Br⁻ + CI3⁺ ion-pair channel of gas-phase CBrI3 under electron impact by CCSD(T)//ωB97X-D3(BJ) (remark: not checked against measurements) → thermochemical threshold at 0 K 6.34 eV
gas-phase electron-impact dissociative ionization SiHFBr2 + e⁻ → F⁺ + SiHBr2 + 2e⁻ by PBE0-D3(BJ)//ωB97X-D3(BJ) (remark: not checked against measurements) → thermochemical threshold at 0 K 23.66 eV
the gas-phase dissociative electron attachment e⁻ + CFBr2I → CFBr2 + I⁻ by CCSD(T)//ωB97X-D3(BJ) (remark: not checked against measurements) → thermochemical threshold at 0 K -1.09 eV
gas-phase DEA channel SnCl3(NC4H8) + e⁻ → SnCl3 + NC4H8⁻, ligand: pyrrolidino by PBE0-D3(BJ)//ωB97X-D3(BJ) (remark: not checked against measurements) → thermochemical threshold at 0 K 1.89 eV
gas-phase dissociative electron attachment e⁻ + MoCp(OMe) → Mo(OMe) + Cp⁻ by PBE0-D3(BJ)//ωB97X-D3(BJ) (remark: not checked against measurements) → thermochemical threshold at 0 K 2.33 eV
gas-phase dissociative electron attachment e⁻ + Si(iBu)F2 → SiF2 + iBu⁻ by r2SCAN-D4//ωB97X-D3(BJ) (remark: not checked against measurements) → thermochemical threshold at 0 K 1.87 eV
the gas-phase dissociative electron attachment e⁻ + WCp(CO)2(NO) → W(CO)2(NO) + Cp⁻ by ωB97M-V//ωB97X-D3(BJ) (remark: not checked against measurements) → thermochemical threshold at 0 K 4.06 eV
the gas-phase dissociative electron attachment e⁻ + W(CO)2(NO) → W(CO)2 + NO⁻ by CCSD(T)//ωB97X-D3(BJ) (remark: not checked against measurements; some of this molecule's thresholds have a large triples correction) → thermochemical threshold at 0 K 3.29 eV
gas-phase dissociative ionization e⁻ + AsMe2Ph → AsMePh⁺ + CH3 + 2 e⁻ by B2GP-PLYP-D3(BJ)//ωB97X-D3(BJ) (remark: not checked against measurements) → thermochemical threshold at 0 K 9.73 eV
the gas-phase dissociative electron attachment e⁻ + SnCl3(NH2) → SnCl2(NH2)⁻ + Cl by r2SCAN-D4//ωB97X-D3(BJ) (remark: not checked against measurements) → thermochemical threshold at 0 K 0.23 eV
gas-phase dissociative ionization e⁻ + Si(OMe)3(OtBu) → Si(OMe)2(OtBu) + OCH3⁺ (rearranged) + 2 e⁻ by PBE0-D3(BJ)//ωB97X-D3(BJ) (remark: not checked against measurements) → thermochemical threshold at 0 K 12.39 eV
gas-phase electron-impact dissociative ionization NbFCl2 + e⁻ → F⁺ + NbCl2 + 2e⁻ by ωB97M-V//ωB97X-D3(BJ) (remark: not checked against measurements) → thermochemical threshold at 0 K 23.30 eV
the gas-phase dissociative ionization e⁻ + SiMe3(CF3) → SiMe2(CF3) + CH3⁺ + 2 e⁻ by r2SCAN-D4//ωB97X-D3(BJ) (remark: not checked against measurements) → thermochemical threshold at 0 K 13.84 eV
the gas-phase ion-pair formation e⁻ + CH2SiMe3 → CH3Si(CH)(CH3)2⁺ (rearranged) + H⁻ + e⁻, parent molecule: trimethylsilylmethyl radical by r2SCAN-D4//ωB97X-D3(BJ) (remark: not checked against measurements) → thermochemical threshold at 0 K 9.40 eV
the gas-phase dissociative ionization e⁻ + TaCl4(OPh) → TaCl3(OPh) + Cl⁺ + 2 e⁻ by r2SCAN-D4//ωB97X-D3(BJ) (remark: not checked against measurements) → thermochemical threshold at 0 K 17.06 eV
gas-phase electron-impact dissociative ionization IrHCl + e⁻ → H⁺ + IrCl + 2e⁻ by r2SCAN-D4//ωB97X-D3(BJ) (remark: not checked against measurements) → thermochemical threshold at 0 K 16.50 eV
the gas-phase dissociative electron attachment e⁻ + SiCl3(O2CH) → SiCl3⁻ + O2CH by B2GP-PLYP-D3(BJ)//ωB97X-D3(BJ) (remark: not checked against measurements) → thermochemical threshold at 0 K 2.30 eV
the gas-phase dissociative ionization e⁻ + RuOBr → RuO + Br⁺ + 2 e⁻ by ωB97M-V//ωB97X-D3(BJ) (remark: not checked against measurements; a ground state's spin is unsure) → thermochemical threshold at 0 K 14.76 eV
gas-phase dissociative electron attachment e⁻ + GeH3(NMe2) → GeH3 + NMe2⁻ by B2GP-PLYP-D3(BJ)//ωB97X-D3(BJ) (remark: not checked against measurements) → thermochemical threshold at 0 K 2.60 eV
gas-phase MgCl⁺ production via e⁻ + MgCl(SH) → MgCl⁺ + SH + 2e⁻ by CCSD(T)//ωB97X-D3(BJ) (remark: not checked against measurements) → thermochemical threshold at 0 K 11.25 eV
the gas-phase dissociative ionization e⁻ + AsPhCl2 → AsPhCl⁺ + Cl + 2 e⁻ by r2SCAN-D4//ωB97X-D3(BJ) (remark: not checked against measurements) → thermochemical threshold at 0 K 10.68 eV
gas-phase ion-pair formation e⁻ + Hf(MeCp)(NMe2) → Hf(MeCp)⁺ + NMe2⁻ + e⁻ by r2SCAN-D4//ωB97X-D3(BJ) (remark: not checked against measurements; a ground state's spin is unsure) → thermochemical threshold at 0 K 9.13 eV
the gas-phase dissociative ionization e⁻ + P(CF3) → P + CF3⁺ + 2 e⁻ by ωB97M-V//ωB97X-D3(BJ) (remark: not checked against measurements) → thermochemical threshold at 0 K 11.64 eV
dissociative electron capture by gaseous RuOBr to give RuBr⁻ and atomic oxygen by PBE0-D3(BJ)//ωB97X-D3(BJ) (remark: not checked against measurements; a ground state's spin is unsure) → thermochemical threshold at 0 K 3.17 eV
gas-phase Si(SH)3⁺ production via e⁻ + Si(SH)4 → Si(SH)3⁺ + SH + 2e⁻ by r2SCAN-D4//ωB97X-D3(BJ) (remark: not checked against measurements) → thermochemical threshold at 0 K 10.27 eV
gas-phase dissociative electron capture by [SnF4(py)] producing [SnF4]⁻ and neutral pyridine, py: pyridine by B2GP-PLYP-D3(BJ)//ωB97X-D3(BJ) (remark: not checked against measurements) → thermochemical threshold at 0 K -1.11 eV
gas-phase dissociative ionization e⁻ + InMe2(iBu) → InMe(iBu) + CH3⁺ + 2 e⁻ by r2SCAN-D4//ωB97X-D3(BJ) (remark: not checked against measurements) → thermochemical threshold at 0 K 12.58 eV
the gas-phase dissociative electron attachment e⁻ + HfH3(SH) → HfH2(SH) + H⁻ by B2GP-PLYP-D3(BJ)//ωB97X-D3(BJ) (remark: not checked against measurements) → thermochemical threshold at 0 K 2.78 eV
the gas-phase dissociative electron attachment e⁻ + SiH2(vinyl) → SiH2 + C2H3⁻ by r2SCAN-D4//ωB97X-D3(BJ) (remark: not checked against measurements) → thermochemical threshold at 0 K 2.91 eV
gas-phase ion-pair formation e⁻ + Sn(OMe) → Sn⁺ + OCH3⁻ + e⁻ by ωB97M-V//ωB97X-D3(BJ) (remark: not checked against measurements) → thermochemical threshold at 0 K 8.66 eV
H-atom loss on electron ionization of gaseous SiHF2Br (products: SiF2Br⁺ + H + 2 e⁻) by B2GP-PLYP-D3(BJ)//ωB97X-D3(BJ) (remark: not checked against measurements) → thermochemical threshold at 0 K 12.34 eV
Cl⁻ + HfBr⁺ ion-pair channel of gas-phase HfClBr under electron impact by B2GP-PLYP-D3(BJ)//ωB97X-D3(BJ) (remark: not checked against measurements) → thermochemical threshold at 0 K 8.66 eV